{"formula": "amorphous In-Ga oxide (In:Ga = 3:1)", "case": "O atom (bonded to 3 In; to 4 In without the defect; 3.07 Å from the defect) at an O vacancy holding two H (charge +2; as one H on metal and a hydroxyl; the missing O was bonded to 3 In; nearest metals In at 1.8 Å, In at 2.2 Å, In at 2.3 Å, In at 3.7 Å and In at 3.7 Å)", "xc": "DFT-r2SCAN", "remark": "not checked against measurements; a learned potential made the glass; without the cell's charged background, about 0.2 eV higher per unit of positive charge; with the core hole its sign may differ", "O 1s binding energy shift without final-state effects, relative to the O average in the defect-free film [eV]": -0.28, "O 1s binding energy shift in the initial-state approximation, relative to the same atom without the defect [eV]": 0.02}
{"formula": "amorphous 3:1:1 indium-gallium-zinc oxide", "case": "O atom (bonded to 3 In and 1 Zn; 3.45 Å from the defect) at an O vacancy holding two H (charge +2; as one H on metal and a hydroxyl; the missing O was bonded to 2 In and 2 Zn; nearest metals In at 2.0 Å, Zn at 2.2 Å, In at 2.4 Å, Zn at 2.7 Å and Zn at 3.1 Å)", "xc": "DFT-r2SCAN", "remark": "not checked against measurements; a learned potential made the glass; without the cell's charged background, about 0.2 eV higher per unit of positive charge; with the core hole its sign may differ", "O 1s binding energy shift without final-state effects, relative to the O average in the defect-free film [eV]": 0.17, "O 1s binding energy shift in the initial-state approximation, relative to the same atom without the defect [eV]": 0.26}
{"formula": "amorphous In-Ga-Zn oxide (In:Ga:Zn = 4:2:3)", "case": "O atom (bonded to 1 In and 1 Ga; 3.89 Å from the defect) at an O vacancy (charge +2; the missing O was bonded to 2 In and 2 Ga; nearest metals Ga at 2.3 Å, In at 2.3 Å, Ga at 2.6 Å, In at 2.6 Å and In at 3.4 Å)", "xc": "DFT-r2SCAN", "remark": "not checked against measurements; a learned potential made the glass; without the cell's charged background, about 0.2 eV higher per unit of positive charge; with the core hole its sign may differ", "O 1s binding energy shift without final-state effects, relative to the O average in the defect-free film [eV]": -1.31, "O 1s binding energy shift in the initial-state approximation, relative to the same atom without the defect [eV]": -0.03}
{"formula": "amorphous 2:2:1 indium-gallium-zinc oxide", "case": "O atom (bonded to 2 In and 2 Zn; 3.12 Å from the defect) at interstitial H (charge +1; as a hydroxyl; nearest metals Zn at 2.3 Å, In at 2.5 Å, Zn at 2.6 Å, In at 2.6 Å and In at 2.8 Å)", "xc": "DFT-r2SCAN", "remark": "not checked against measurements; a learned potential made the glass; without the cell's charged background, about 0.2 eV higher per unit of positive charge; with the core hole its sign may differ", "O 1s binding energy shift without final-state effects, relative to the O average in the defect-free film [eV]": 0.05, "O 1s binding energy shift in the initial-state approximation, relative to the same atom without the defect [eV]": 0.06}
{"formula": "non-crystalline InGaZnO₄ formed by cooling at 3 kelvin per picosecond", "case": "O atom (bonded to 1 In and 2 Ga; 3.12 Å from the defect) at an O vacancy (charge 0; the missing O was bonded to 1 In and 2 Ga; nearest metals Ga at 1.7 Å, In at 1.9 Å, Ga at 2.4 Å, In at 3.3 Å and Ga at 3.4 Å)", "xc": "DFT-r2SCAN", "remark": "not checked against measurements; a learned potential made the glass; with the core hole its sign may differ", "O 1s binding energy shift without final-state effects, relative to the O average in the defect-free film [eV]": 0.14, "O 1s binding energy shift in the initial-state approximation, relative to the same atom without the defect [eV]": -0.16}
{"formula": "amorphous 1:3:6 indium-gallium-zinc oxide", "case": "O atom (bonded to 1 In and 2 Zn; 3.36 Å from the defect) at interstitial H (charge -1; as a hydroxyl; nearest metals Zn at 2.4 Å, Zn at 2.7 Å, In at 2.7 Å, In at 2.7 Å and In at 2.8 Å)", "xc": "DFT-r2SCAN", "remark": "not checked against measurements; a learned potential made the glass; metals trap two of the electrons, and in HSE06 such forms are almost never as stable as charge +1; includes a lasting rearrangement of the glass; without the cell's charged background, about 0.2 eV higher per unit of positive charge; with the core hole its sign may differ", "O 1s binding energy shift without final-state effects, relative to the O average in the defect-free film [eV]": -0.56, "O 1s binding energy shift in the initial-state approximation, relative to the same atom without the defect [eV]": 0.05}
{"formula": "amorphous In-Ga oxide (In:Ga = 1:1)", "case": "O atom (bonded to 3 In; 3.89 Å from the defect) at interstitial H (charge -1; as H on metal; nearest metals In at 1.9 Å, In at 2.3 Å, In at 2.7 Å, In at 3.2 Å and Ga at 3.4 Å)", "xc": "DFT-r2SCAN", "remark": "not checked against measurements; a learned potential made the glass; usually not the lowest form at this charge; without the cell's charged background, about 0.2 eV higher per unit of positive charge; with the core hole its sign may differ", "O 1s binding energy shift without final-state effects, relative to the O average in the defect-free film [eV]": -0.29, "O 1s binding energy shift in the initial-state approximation, relative to the same atom without the defect [eV]": -0.03}
{"formula": "amorphous Ga-Zn-O with Ga:Zn = 5:1", "case": "O atom (bonded to 2 Ga and 1 Zn; 3.74 Å from the defect) at interstitial H (charge -1; as a hydroxyl; nearest metals Ga at 2.3 Å, Ga at 2.4 Å, Ga at 2.4 Å, Ga at 2.9 Å and Ga at 3.0 Å)", "xc": "DFT-r2SCAN", "remark": "not checked against measurements; a learned potential made the glass; metals trap two of the electrons, and in HSE06 such forms are almost never as stable as charge +1; without the cell's charged background, about 0.2 eV higher per unit of positive charge; with the core hole its sign may differ", "O 1s binding energy shift without final-state effects, relative to the O average in the defect-free film [eV]": -0.26, "O 1s binding energy shift in the initial-state approximation, relative to the same atom without the defect [eV]": -0.15}
{"formula": "amorphous 2:3:1 indium-gallium-zinc oxide", "case": "O atom (of a hydroxyl; neighbours Ga at 1.91 Å (which has 4 O), Ga at 1.98 Å (5 O), In at 2.50 Å (6 O); H at 0.983 Å; 0.98 Å from the defect) at interstitial H (charge +1; as a hydroxyl; nearest metals Ga at 2.4 Å, Ga at 2.5 Å, Ga at 2.8 Å, Ga at 2.8 Å and In at 3.2 Å)", "xc": "DFT-r2SCAN", "remark": "not checked against measurements; a learned potential made the glass; without the cell's charged background, about 0.2 eV higher per unit of positive charge; with the core hole its sign may differ", "O 1s binding energy shift without final-state effects, relative to the O average in the defect-free film [eV]": 1.30, "O 1s binding energy shift in the initial-state approximation, relative to the same atom without the defect [eV]": 1.61}
{"formula": "amorphous In-Zn-O with In:Zn = 1:1", "case": "O atom (bonded to 1 In and 3 Zn; 2.98 Å from the defect) at an O vacancy holding two H (charge +2; as one H on metal and a hydroxyl; the missing O was bonded to 3 In and 1 Zn; nearest metals Zn at 1.9 Å, In at 2.2 Å, In at 2.2 Å, In at 2.7 Å and Zn at 3.3 Å)", "xc": "DFT-r2SCAN", "remark": "not checked against measurements; a learned potential made the glass; the structure isn't a minimum in HSE06; without the cell's charged background, about 0.2 eV higher per unit of positive charge; with the core hole its sign may differ", "O 1s binding energy shift without final-state effects, relative to the O average in the defect-free film [eV]": -0.02, "O 1s binding energy shift in the initial-state approximation, relative to the same atom without the defect [eV]": 0.19}
{"formula": "amorphous In-Ga-Zn oxide (In:Ga:Zn = 3:1:2)", "case": "O atom (bonded to 1 In, 1 Ga and 1 Zn; 3.44 Å from the defect) at an O vacancy holding one H (charge -1; as H on metal; the missing O was bonded to 2 In and 2 Zn; nearest metals In at 1.3 Å, In at 1.7 Å, In at 2.8 Å, Zn at 3.8 Å and Ga at 3.8 Å)", "xc": "DFT-r2SCAN", "remark": "not checked against measurements; a learned potential made the glass; metals trap two of the electrons, and in HSE06 such forms are almost never as stable as charge +1; without the cell's charged background, about 0.2 eV higher per unit of positive charge; with the core hole its sign may differ", "O 1s binding energy shift without final-state effects, relative to the O average in the defect-free film [eV]": 0.00, "O 1s binding energy shift in the initial-state approximation, relative to the same atom without the defect [eV]": -0.23}
{"formula": "amorphous In₂O₃", "case": "O atom (of a hydroxyl; neighbours In at 2.20 Å (which has 5 O), In at 2.24 Å (6 O), In at 2.35 Å (6 O); H at 0.990 Å; 0.99 Å from the defect) at interstitial H (charge -1; as a hydroxyl; nearest metals In at 2.6 Å, In at 2.7 Å, In at 2.8 Å, In at 2.9 Å and In at 3.0 Å)", "xc": "DFT-r2SCAN", "remark": "not checked against measurements; a learned potential made the glass; metals trap two of the electrons, and in HSE06 such forms are almost never as stable as charge +1; includes a lasting rearrangement of the glass; without the cell's charged background, about 0.2 eV higher per unit of positive charge; with the core hole its sign may differ", "O 1s binding energy shift without final-state effects, relative to the O average in the defect-free film [eV]": 0.82, "O 1s binding energy shift in the initial-state approximation, relative to the same atom without the defect [eV]": 0.62}
{"formula": "amorphous 2:1:1 indium-gallium-zinc oxide", "case": "O atom (bonded to 1 In and 2 Ga; 2.79 Å from the defect) at an O vacancy (charge +2; the missing O was bonded to 1 In, 1 Ga and 2 Zn; nearest metals Zn at 1.9 Å, Ga at 2.0 Å, In at 2.0 Å, Zn at 2.7 Å and Zn at 3.7 Å)", "xc": "DFT-r2SCAN", "remark": "not checked against measurements; a learned potential made the glass; includes a lasting rearrangement of the glass; without the cell's charged background, about 0.2 eV higher per unit of positive charge; with the core hole its sign may differ", "O 1s binding energy shift without final-state effects, relative to the O average in the defect-free film [eV]": 0.11, "O 1s binding energy shift in the initial-state approximation, relative to the same atom without the defect [eV]": 0.06}
{"formula": "amorphous In-Ga-Zn oxide (In:Ga:Zn = 10:1:1)", "case": "O atom (bonded to 4 In; 2.93 Å from the defect) at interstitial H (charge -1; as H on metal; nearest metals In at 1.8 Å, In at 2.1 Å, In at 2.8 Å, In at 2.8 Å and In at 2.8 Å)", "xc": "DFT-r2SCAN", "remark": "not checked against measurements; a learned potential made the glass; usually not the lowest form at this charge; without the cell's charged background, about 0.2 eV higher per unit of positive charge; with the core hole its sign may differ", "O 1s binding energy shift without final-state effects, relative to the O average in the defect-free film [eV]": -0.23, "O 1s binding energy shift in the initial-state approximation, relative to the same atom without the defect [eV]": 0.10}
{"formula": "amorphous Ga-Zn-O with Ga:Zn = 1:5", "case": "O atom (bonded to 1 Ga and 3 Zn; 3.00 Å from the defect) at interstitial H (charge -1; as H on metal; nearest metals Zn at 1.6 Å, Zn at 1.8 Å, Zn at 1.9 Å, Zn at 3.3 Å and Zn at 3.4 Å)", "xc": "DFT-r2SCAN", "remark": "not checked against measurements; a learned potential made the glass; usually not the lowest form at this charge; without the cell's charged background, about 0.2 eV higher per unit of positive charge; with the core hole its sign may differ", "O 1s binding energy shift without final-state effects, relative to the O average in the defect-free film [eV]": 0.14, "O 1s binding energy shift in the initial-state approximation, relative to the same atom without the defect [eV]": -0.24}
{"formula": "amorphous In-Ga-Zn oxide (In:Ga:Zn = 4:1:1)", "case": "O atom (bonded to 2 In and 2 Zn; to 2 In, 1 Ga and 1 Zn without the defect; 3.09 Å from the defect) at interstitial H (charge -1; as H on metal; nearest metals In at 1.8 Å, In at 2.5 Å, In at 2.9 Å, Zn at 3.3 Å and Zn at 3.5 Å)", "xc": "DFT-r2SCAN", "remark": "not checked against measurements; a learned potential made the glass; usually not the lowest form at this charge; includes a lasting rearrangement of the glass; without the cell's charged background, about 0.2 eV higher per unit of positive charge; with the core hole its sign may differ", "O 1s binding energy shift without final-state effects, relative to the O average in the defect-free film [eV]": -0.45, "O 1s binding energy shift in the initial-state approximation, relative to the same atom without the defect [eV]": -0.39}
{"formula": "amorphous In-Zn-O with In:Zn = 1:2", "case": "O atom (bonded to 4 Zn; 3.78 Å from the defect) at interstitial H (charge -1; as H on metal; nearest metals Zn at 1.7 Å, Zn at 1.7 Å, Zn at 1.8 Å, Zn at 2.8 Å and In at 3.2 Å)", "xc": "DFT-r2SCAN", "remark": "not checked against measurements; a learned potential made the glass; it may ionize in a larger cell; usually not the lowest form at this charge; without the cell's charged background, about 0.2 eV higher per unit of positive charge; with the core hole its sign may differ", "O 1s binding energy shift without final-state effects, relative to the O average in the defect-free film [eV]": 0.46, "O 1s binding energy shift in the initial-state approximation, relative to the same atom without the defect [eV]": 0.02}
{"formula": "amorphous 1:3:2 indium-gallium-zinc oxide", "case": "O atom (bonded to 3 Ga; 3.39 Å from the defect) at interstitial H (charge -1; as a hydroxyl; nearest metals Zn at 2.2 Å, Ga at 2.5 Å, Ga at 2.7 Å, In at 2.8 Å and Ga at 3.0 Å)", "xc": "DFT-r2SCAN", "remark": "not checked against measurements; a learned potential made the glass; it may ionize in a larger cell; metals trap two of the electrons, and in HSE06 such forms are almost never as stable as charge +1; includes a lasting rearrangement of the glass; without the cell's charged background, about 0.2 eV higher per unit of positive charge; with the core hole its sign may differ", "O 1s binding energy shift without final-state effects, relative to the O average in the defect-free film [eV]": 0.42, "O 1s binding energy shift in the initial-state approximation, relative to the same atom without the defect [eV]": -0.09}
{"formula": "amorphous 1:4:1 indium-gallium-zinc oxide", "case": "O atom (bonded to 3 Ga; 3.55 Å from the defect) at interstitial H (charge -1; as a hydroxyl; nearest metals Ga at 2.4 Å, In at 2.4 Å, Ga at 2.6 Å, Ga at 2.7 Å and Ga at 3.3 Å)", "xc": "DFT-r2SCAN", "remark": "not checked against measurements; a learned potential made the glass; metals trap two of the electrons, and in HSE06 such forms are almost never as stable as charge +1; includes a lasting rearrangement of the glass; without the cell's charged background, about 0.2 eV higher per unit of positive charge; with the core hole its sign may differ", "O 1s binding energy shift without final-state effects, relative to the O average in the defect-free film [eV]": -0.69, "O 1s binding energy shift in the initial-state approximation, relative to the same atom without the defect [eV]": -0.13}
{"formula": "amorphous In-Zn oxide (In:Zn = 1:5)", "case": "O atom (of a hydroxyl; neighbours Zn at 2.01 Å (which has 4 O), Zn at 2.03 Å (4 O), Zn at 2.10 Å (4 O); H at 0.977 Å; 0.98 Å from the defect) at interstitial H (charge -1; as a hydroxyl; nearest metals In at 2.3 Å, Zn at 2.4 Å, Zn at 2.5 Å, Zn at 2.5 Å and Zn at 2.6 Å)", "xc": "DFT-r2SCAN", "remark": "not checked against measurements; a learned potential made the glass; metals trap two of the electrons, and in HSE06 such forms are almost never as stable as charge +1; without the cell's charged background, about 0.2 eV higher per unit of positive charge; with the core hole its sign may differ", "O 1s binding energy shift without final-state effects, relative to the O average in the defect-free film [eV]": 0.99, "O 1s binding energy shift in the initial-state approximation, relative to the same atom without the defect [eV]": 0.69}
{"formula": "amorphous In-Ga-Zn oxide (In:Ga:Zn = 5:1:6)", "case": "O atom (bonded to 4 Zn; 3.90 Å from the defect) at an O vacancy (charge 0; the missing O was bonded to 1 In, 1 Ga and 2 Zn; nearest metals Ga at 1.5 Å, In at 2.0 Å, Zn at 2.1 Å, Zn at 2.8 Å and Zn at 2.9 Å)", "xc": "DFT-r2SCAN", "remark": "not checked against measurements; a learned potential made the glass; with the core hole its sign may differ", "O 1s binding energy shift without final-state effects, relative to the O average in the defect-free film [eV]": -0.36, "O 1s binding energy shift in the initial-state approximation, relative to the same atom without the defect [eV]": -0.02}
{"formula": "amorphous 1:1:2 indium-gallium-zinc oxide", "case": "O atom (bonded to 1 In and 3 Zn; 3.53 Å from the defect) at interstitial H (charge +1; as a hydroxyl; nearest metals Zn at 2.5 Å, Zn at 2.6 Å, In at 2.8 Å, Zn at 2.8 Å and Zn at 2.9 Å)", "xc": "DFT-r2SCAN", "remark": "not checked against measurements; a learned potential made the glass; without the cell's charged background, about 0.2 eV higher per unit of positive charge; with the core hole its sign may differ", "O 1s binding energy shift without final-state effects, relative to the O average in the defect-free film [eV]": -0.16, "O 1s binding energy shift in the initial-state approximation, relative to the same atom without the defect [eV]": 0.12}
{"formula": "amorphous Ga-Zn oxide (Ga:Zn = 1:2)", "case": "O atom (bonded to 1 Ga and 2 Zn; 3.37 Å from the defect) at interstitial H (charge -1; as a hydroxyl; nearest metals Ga at 2.4 Å, Zn at 2.5 Å, Zn at 2.5 Å, Zn at 2.6 Å and Zn at 3.0 Å)", "xc": "DFT-r2SCAN", "remark": "not checked against measurements; a learned potential made the glass; it may ionize in a larger cell; metals trap two of the electrons, and in HSE06 such forms are almost never as stable as charge +1; without the cell's charged background, about 0.2 eV higher per unit of positive charge; with the core hole its sign may differ", "O 1s binding energy shift without final-state effects, relative to the O average in the defect-free film [eV]": -0.45, "O 1s binding energy shift in the initial-state approximation, relative to the same atom without the defect [eV]": 0.08}
{"formula": "amorphous Ga₂O₃", "case": "O atom (of a hydroxyl; neighbours Ga at 1.85 Å (which has 4 O), Ga at 1.94 Å (5 O); H at 1.008 Å; 1.01 Å from the defect) at interstitial H (charge +1; as a hydroxyl; nearest metals Ga at 2.2 Å, Ga at 2.3 Å, Ga at 2.6 Å, Ga at 2.9 Å and Ga at 2.9 Å)", "xc": "DFT-r2SCAN", "remark": "not checked against measurements; a learned potential made the glass; includes a lasting rearrangement of the glass; without the cell's charged background, about 0.2 eV higher per unit of positive charge; with the core hole its sign may differ", "O 1s binding energy shift without final-state effects, relative to the O average in the defect-free film [eV]": 0.18, "O 1s binding energy shift in the initial-state approximation, relative to the same atom without the defect [eV]": 0.27}
{"formula": "amorphous 5:1:3 indium-gallium-zinc oxide", "case": "O atom (bonded to 2 In and 2 Zn; 3.83 Å from the defect) at interstitial H (charge +1; as a hydroxyl; nearest metals Zn at 2.3 Å, In at 2.6 Å, In at 2.7 Å, In at 2.8 Å and In at 2.9 Å)", "xc": "DFT-r2SCAN", "remark": "not checked against measurements; a learned potential made the glass; without the cell's charged background, about 0.2 eV higher per unit of positive charge; with the core hole its sign may differ", "O 1s binding energy shift without final-state effects, relative to the O average in the defect-free film [eV]": 0.20, "O 1s binding energy shift in the initial-state approximation, relative to the same atom without the defect [eV]": -0.07}
{"formula": "amorphous In-Zn oxide (In:Zn = 2:1)", "case": "O atom (bonded to 4 In; 3.84 Å from the defect) at an O vacancy (charge +2; the missing O was bonded to 3 In and 1 Zn; nearest metals Zn at 1.9 Å, In at 2.3 Å, In at 2.6 Å, In at 2.7 Å and In at 3.2 Å)", "xc": "DFT-r2SCAN", "remark": "not checked against measurements; a learned potential made the glass; without the cell's charged background, about 0.2 eV higher per unit of positive charge; with the core hole its sign may differ", "O 1s binding energy shift without final-state effects, relative to the O average in the defect-free film [eV]": -0.08, "O 1s binding energy shift in the initial-state approximation, relative to the same atom without the defect [eV]": 0.19}
{"formula": "amorphous 1:1:4 indium-gallium-zinc oxide", "case": "O atom (bonded to 4 Zn; to 1 In and 3 Zn without the defect; 3.00 Å from the defect) at an O vacancy holding one H (charge -1; as H on metal; the missing O was bonded to 1 Ga and 3 Zn; nearest metals Ga at 1.7 Å, Zn at 2.0 Å, Zn at 2.5 Å, Zn at 2.6 Å and Zn at 3.3 Å)", "xc": "DFT-r2SCAN", "remark": "not checked against measurements; a learned potential made the glass; it may ionize in a larger cell; metals trap two of the electrons, and in HSE06 such forms are almost never as stable as charge +1; includes a lasting rearrangement of the glass; without the cell's charged background, about 0.2 eV higher per unit of positive charge; with the core hole its sign may differ", "O 1s binding energy shift without final-state effects, relative to the O average in the defect-free film [eV]": 0.11, "O 1s binding energy shift in the initial-state approximation, relative to the same atom without the defect [eV]": 0.33}
{"formula": "amorphous In-Ga oxide (In:Ga = 1:2)", "case": "O atom (bonded to 2 In and 1 Ga; 2.37 Å from the defect) at interstitial H (charge -1; as a hydroxyl; nearest metals In at 2.6 Å, In at 2.7 Å, Ga at 2.9 Å, Ga at 3.0 Å and Ga at 3.2 Å)", "xc": "DFT-r2SCAN", "remark": "not checked against measurements; a learned potential made the glass; metals trap two of the electrons, and in HSE06 such forms are almost never as stable as charge +1; includes a lasting rearrangement of the glass; without the cell's charged background, about 0.2 eV higher per unit of positive charge; with the core hole its sign may differ", "O 1s binding energy shift without final-state effects, relative to the O average in the defect-free film [eV]": -0.45, "O 1s binding energy shift in the initial-state approximation, relative to the same atom without the defect [eV]": -0.27}
{"formula": "amorphous 1:2:1 indium-gallium-zinc oxide", "case": "O atom (bonded to 2 In, 1 Ga and 1 Zn; 3.05 Å from the defect) at interstitial H (charge +1; as a hydroxyl; nearest metals Ga at 2.4 Å, Zn at 2.7 Å, In at 2.7 Å, Ga at 2.8 Å and In at 3.0 Å)", "xc": "DFT-r2SCAN", "remark": "not checked against measurements; a learned potential made the glass; without the cell's charged background, about 0.2 eV higher per unit of positive charge; with the core hole its sign may differ", "O 1s binding energy shift without final-state effects, relative to the O average in the defect-free film [eV]": 0.06, "O 1s binding energy shift in the initial-state approximation, relative to the same atom without the defect [eV]": 0.32}
{"formula": "amorphous 3:2:1 indium-gallium-zinc oxide", "case": "O atom (bonded to 4 In; 3.86 Å from the defect) at an O vacancy holding one H (charge +1; as H on metal; the missing O was bonded to 2 In and 2 Ga; nearest metals In at 2.0 Å, Ga at 2.3 Å, In at 2.3 Å, Ga at 2.4 Å and In at 2.9 Å)", "xc": "DFT-r2SCAN", "remark": "not checked against measurements; a learned potential made the glass; without the cell's charged background, about 0.2 eV higher per unit of positive charge; with the core hole its sign may differ", "O 1s binding energy shift without final-state effects, relative to the O average in the defect-free film [eV]": -0.15, "O 1s binding energy shift in the initial-state approximation, relative to the same atom without the defect [eV]": -0.01}
{"formula": "amorphous Ga-Zn-O with Ga:Zn = 2:1", "case": "O atom (bonded to 3 Ga; 2.55 Å from the defect) at an O vacancy holding two H (charge 0; as two H on metals; the missing O was bonded to 3 Ga; nearest metals Ga at 1.6 Å, Ga at 2.2 Å, Ga at 3.1 Å, Zn at 3.2 Å and Ga at 3.3 Å)", "xc": "DFT-r2SCAN", "remark": "not checked against measurements; a learned potential made the glass; with the core hole its sign may differ", "O 1s binding energy shift without final-state effects, relative to the O average in the defect-free film [eV]": 0.28, "O 1s binding energy shift in the initial-state approximation, relative to the same atom without the defect [eV]": -0.15}
{"formula": "amorphous In-Ga-Zn oxide (In:Ga:Zn = 2:1:2)", "case": "O atom (bonded to 2 In and 2 Zn; 2.91 Å from the defect) at an O vacancy (charge +2; the missing O was bonded to 3 In; nearest metals In at 2.5 Å, In at 2.5 Å, In at 2.5 Å, In at 3.3 Å and Zn at 3.4 Å)", "xc": "DFT-r2SCAN", "remark": "not checked against measurements; a learned potential made the glass; includes a lasting rearrangement of the glass; without the cell's charged background, about 0.2 eV higher per unit of positive charge; with the core hole its sign may differ", "O 1s binding energy shift without final-state effects, relative to the O average in the defect-free film [eV]": 0.49, "O 1s binding energy shift in the initial-state approximation, relative to the same atom without the defect [eV]": 0.01}